First-principles data

Sn2CoMgO6 (R3)
functional: GGA-PBEsol
V/N: 11.3 Å3/atom